Computed values

compound, case, theory, remark, width of a shear domain wall (Frenkel-Kontorova model) [nm]
a parallel bilayer of MoS2 sliding from AbA BcB to AbA CaC stacking, "under a vertical pressure of 0.5 GPa, sites lettered from the bottom, anions in capitals", rev-vdW-DF2, the same calculation in r2SCAN+rVV10 missed its lab check; sensitive to the choice of valence shells, 3.51
bilayer α-In2Se3 (tetrahedral sides facing away from each other) sliding from AbBcA BaCcB to AbBcA CbAaC stacking, "bottom-up stacking notation, uppercase anions", rev-vdW-DF2, "the same calculation in r2SCAN+rVV10 missed its lab check; a layer's own planes slip at some shifts, so it may keep its form only by symmetry; sensitive to the choice of valence shells", 3.22
"bilayer WSe2 (0° twist, sliding from AbA BcB to AbA CaC)", "bottom-up stacking notation, uppercase anions", rev-vdW-DF2, the same calculation in r2SCAN+rVV10 missed its lab check; sensitive to the choice of valence shells, 4.08